First-principles data

C$_2$SiW (P3m1) (P3m1 ordering, 25% unlike pairs) was studied in DFT (PBEsol), where its E$_{form}$ equals 0.23 eV per atom. Within r2SCAN meta-GGA, epsilon-ZrH2 (I4/mmm) is found to have an E$_{form}$ of -0.64 eV per atom. In experiments on it, the formation enthalpy is -40.5 kcal/mol (298 K, decomposition pressures). YSi2VO8 (I-4m2) was studied in DFT-LDA, where its E$_{form}$ equals -2.91 eV per atom. WSn2Se6 (C2/m) was studied in rev-vdW-DF2, where its E$_{form}$ equals -0.28 eV per atom. B4AsSb3 (P-4m2) was studied in PET-MAD-S 1.6 (machine-learned potential), where its E$_{form}$ equals 0.24 eV per atom. Within PET-OMat-S (machine-learned potential), ordered Sn$_{0.5}$Ge$_{0.5}$Sb$_2$Se$_4$ (Cm) is found to have an E$_{form}$ of -0.21 eV per atom. CoCuGa6 (P-6m2) was studied in DFT-LDA (remark: doubtful: it includes the strain energy of another functional's geometry), where its E$_{form}$ equals -0.04 eV per atom. Within MACE-MPA-0 (machine-learned potential), 2H-CrSe$_2$ (remark: doubtful: it includes the strain energy of another functional's geometry) is found to have an E$_{form}$ of -0.41 eV per atom. Ge2SeTe (R-3m) was studied in DFT (PBEsol) (remark: doubtful: it includes the strain energy of another functional's geometry), where its E$_{form}$ equals -0.19 eV per atom. ordered CdSe$_{0.5}$Te$_{0.5}$ (P$\bar{4}$m2) was studied in DFT (PBE), where its E$_{form}$ equals -0.53 eV per atom. N$_2$NbTi (P$\bar{6}$m2) was studied in MS2, where its E$_{form}$ equals -1.39 eV per atom. Within MACE-MPA-0 (machine-learned potential), BInNSb (P3m1) is found to have an E$_{form}$ of 0.12 eV per atom. MoNi$_6$Zr (Pmm2) was studied in SevenNet-l3i5 (machine-learned potential), where its E$_{form}$ equals -0.28 eV per atom. Within PET-MAD-S 1.6 (machine-learned potential), BiRbSr (Imm2) is found to have an E$_{form}$ of -0.63 eV per atom. Ge$_2$Ta (Pnma) was studied in PW91 (remark: doubtful: it includes the strain energy of another functional's geometry), where its E$_{form}$ equals -0.14 eV per atom. Within DFT (PBE), Si3C2Ge (P3m1) is found to have an E$_{form}$ of 0.20 eV per atom. Within r2SCAN meta-GGA, GeMg$_2$O$_6$Ti (Cc) is found to have an E$_{form}$ of -2.76 eV per atom. Hg$_2$MgSe$_6$Zn$_3$ (P1) (P1 ordering, 43% unlike pairs) was studied in DFT (PBEsol), where its E$_{form}$ equals -0.59 eV per atom. GaGe$_2$SbTe$_5$ (P3m1) was studied in DFT-LDA, where its E$_{form}$ equals -0.11 eV per atom. Within WC, Fe2PtPd (Pmmm) (remark: doubtful: it includes the strain energy of another functional's geometry) is found to have an E$_{form}$ of -0.12 eV per atom. C$_3$Nb$_2$Ta (Immm) was studied in r2SCAN meta-GGA, where its E$_{form}$ equals -0.71 eV per atom. ScBi2AlO6 (R3) was studied in DFT (PBE), where its E$_{form}$ equals -2.19 eV per atom. ScInGa2S6 (P-3m1) was studied in DFT-LDA (remark: doubtful: it includes the strain energy of another functional's geometry), where its E$_{form}$ equals -0.92 eV per atom. Within DFT (PBEsol), CrTi2HfN4 (Pmmm) is found to have an E$_{form}$ of -1.59 eV per atom. Within rSCAN, Hf2ZrTiS8 (I-42m) (remark: doubtful: it includes the strain energy of another functional's geometry) is found to have an E$_{form}$ of -1.50 eV per atom. Within DFT (PBE), ordered Mg$_{0.8}$Zn$_{0.2}$O (R$\bar{3}$m) is found to have an E$_{form}$ of -2.40 eV per atom. AlGe (Cmmm) was studied in DFT-LDA, where its E$_{form}$ equals 0.20 eV per atom. ordered PbTi$_{0.5}$Zr$_{0.5}$O$_3$ (Amm2) was studied in DFT (PBEsol), where its E$_{form}$ equals -2.48 eV per atom. Within DFT (PBE), ordered Ga$_{0.5}$Al$_{0.5}$As$_{0.25}$Sb$_{0.75}$ (R3m) (remark: doubtful: it includes the strain energy of another functional's geometry) is found to have an E$_{form}$ of -0.20 eV per atom. Within SevenNet-0 (machine-learned potential), ScRe6Sn6 (P6/mmm) is found to have an E$_{form}$ of 0.20 eV per atom. tetragonal NaNbO$_3$ (P4/mbm) was studied in r2SCAN meta-GGA (remark: doubtful: it includes the strain energy of another functional's geometry), where its E$_{form}$ equals -2.64 eV per atom. In the lab, NaNbO3 (Pbcm) shows a formation enthalpy of -1315.9 kJ/mol (298 K). BGdN$_2$ (R$\bar{3}$c) was studied in PBE+U, where its E$_{form}$ equals -1.57 eV per atom.